DFT results

hybrid DFT (HSE06) predicts that a neutral magnesium vacancy (V_Mg) in Rh2Sc3Mg3 (P-62m) (24-atom simulation cell, with respect to the elemental phases) (remark: doubtful: it includes the strain energy of another functional's geometry) has a defect formation energy of 1.02 eV.
DFT (r2SCAN) predicts that the (001) surface of W2Mo (Cmcm) (6.7 Å film) has a mean distance to the nearest neighbour of 2.682 Å, a distance between the film's outermost nuclei of 4.343 Å and a shortest distance between two atoms of 2.675 Å.
DFT-PBEsol predicts that the (11-20) surface of Ir3Co4 (R3m) (5.2 Å film) has a density of states within about 0.2 eV of the Fermi level of 1.368 states/eV per atom, a spin polarisation near the Fermi level of -22.49 % and a largest spin moment on one atom of 1.895 μB.
HISS gives a neutral Sc vacancy (site 5 of 6) in YSc6GaN8 (Pmm2) (32-atom cell) (remark: doubtful: the moment doesn't fit the electron count, so bands are partly filled on this k-mesh) a calculated widest gap near the Fermi level of 0.319 eV, a calculated gap between filled and empty levels of 0.000 eV, a net spin moment of the cell of 2.25 μB and a largest spin moment on one atom of 0.695 μB.
TM predicts that a (11-20) slab of NiCoMo (P3m1) (t_film = 3.9 Å) has a calculated band gap of 0.00 eV.
DFT (r2SCAN) predicts that rhodium at a substitutional site (Rh_Au) in Au (Im-3m) (substitution level 1/32) has a density of states within about 0.4 eV of the Fermi level of 0.340 states/eV per atom.
MS-B86bl gives boron on the silicon site (B_Si) (next to 3 Ge and 1 Sn) in Si2GeSn (R-3m) (substitution level 1/16) a density of states within about 0.4 eV of the Fermi level of 0.104 states/eV per atom.
DFT-PBEsol predicts that the (100) surface of TiTa2NbC4 (I-4m2) (6.6 Å film) has a work function of 3.48 eV.
HISS predicts that Mo2TaTi (P4mm) has a calculated band gap of 0.00 eV.
MACE-MPA-0+D3(BJ) (machine-learned potential) predicts that Au4In4TeSe7 (Pm) has a bulk modulus of 27 GPa.
WC gives barium on the potassium site (Ba_K) (12-fold site) in CrK3O8 (I-42m) (substitution level 1/6) a net spin moment of the cell of 3 μB and a largest spin moment on one atom of 1.295 μB.
BLYP predicts that Zr2NiCu (P21/m) has a calculated band gap of 0.00 eV.
hybrid DFT (HSE06) predicts that a (010) slab of Cu2USr2S5 (C2/m) (t_film = 5.9 Å) has a calculated band gap of 1.11 eV.
DFT (LDA) predicts that Ba4SiGe (R-3m) has a calculated band gap of 0.00 eV.
hybrid DFT (HSE06) gives selenium on the arsenic site (Se_As) (site 3 of 5) in Al4In2PAs5 (Cm) (substitution level 1/15) a calculated widest gap near the Fermi level of 1.856 eV and a calculated gap between filled and empty levels of 0.000 eV.
DFT-PBEsol gives a (010) slab of Sn2AgSe3 (Immm) (t_film = 11.4 Å) a density of states within about 0.2 eV of the Fermi level of 0.375 states/eV per atom.